Computed values

Task: estimate the DFT-HSE06 result for Li2TeF6 in P-31m, no. 162 (ordered P-31m structure with 33% unlike-atom pairs).
Answer: ΔE relative to the P-31m ordered structure (67% unlike pairs) 511.2 meV per atom